r2SCAN predicts that the C_P-P_In associate in cubic InP (F4̄3m, cubic) (charge -1, C3v symmetry, local vibrational mode: the 6th highest of 6, mostly of atoms other than the defect's C and P, 2-fold degenerate, in a phonon gap) has a share of the mode's kinetic energy (on a nearby In, the 3rd highest in share of 7 such) of 0.06, a share of the mode's kinetic energy (on a nearby In, the 4th highest in share of 7 such) of 0.04, a share of the mode's kinetic energy (on a nearby In, the 5th highest in share of 7 such) of 0.04, a share of the mode's kinetic energy (on a nearby In, the 6th highest in share of 7 such) of 0.04 and a share of the mode's kinetic energy (on a nearby In, the 7th highest in share of 7 such) of 0.04.
r2SCAN predicts that the Mg_Ga-Mn_Ga associate in wurtzite GaN (charge -1, Cs symmetry, local vibrational mode: the highest of 4, mainly a stretch of N-Mg, in a phonon gap) has a share of the mode's kinetic energy (on a nearby N, the higher in share of 2 such) of 0.35, a share of the mode's kinetic energy (on an N 2.08 Å from the defect's Mg) of 0.25, a share of the mode's kinetic energy (on the defect's Mg) of 0.11 and a share of the mode's kinetic energy (on a nearby N, the lower in share of 2 such) of 0.07.